DFT results

CrCoNi2B4 (space group Pm), +1.5% biaxial strain in the (001) plane by r2SCAN => density of states within about 0.2 eV of the Fermi level 0.421 states/eV per atom